Computed values

TeO3 (R-3c), electrons by r2SCAN + spin-orbit coupling → Seebeck coefficient at 600 K (doping 1e+18 per cm³) -507 μV/K, Seebeck coefficient at 600 K (doping 1e+19 per cm³) -311 μV/K, Seebeck coefficient at 600 K (doping 1e+20 per cm³) -136 μV/K